Simulation summary

Within r2SCAN, of the electrons alone, at long wavelengths, KNaV2O6 (potassium sodium vanadium oxide) (space group C2/c, #15) is found to have a refractive index of 1.759 and a birefringence of 0.178. AgScS2 (silver scandium sulfide) (space group C2, #5) was studied in r2SCAN, of the electrons alone, at long wavelengths, where its refractive index equals 2.840 and its birefringence equals 0.160. Within r2SCAN, of the electrons alone, at long wavelengths, KMg2Zn2P3 (potassium magnesium zinc phosphide) (space group R-3m, #166) is found to have a refractive index of 2.913 and a birefringence of 0.524. Within r2SCAN, of the electrons alone, at long wavelengths, ε-VO(PO4) (space group Cc, #9) is found to have a refractive index of 2.062 and a birefringence of 0.163.